First-principles data

HSE06 run on Tutton salt Rb2Mg(SO4)2·6H2O finished: calculated band gap = 7.05 eV
r2SCAN run on ZnAl2S4 in P-42m finished: Bader partial charge averaged over Zn sites = 0.97 e, Bader partial charge averaged over Al sites = 2.34 e, Bader partial charge averaged over S sites = -1.41 e